First-principles data

PBEsol predicts that SrHgSi (space group P6_3/mmc) has a V/N of 25.4 Å³/atom.
PET-OMAD-S (machine-learned potential) predicts that Ga3P2As (space group P3m1) (-2.25% biaxial strain in the (0001) plane) has a strain energy per atom of 11.56 meV/atom and an average in-plane stress (σxx + σyy)/2 (tensile > 0) of -4.070 GPa.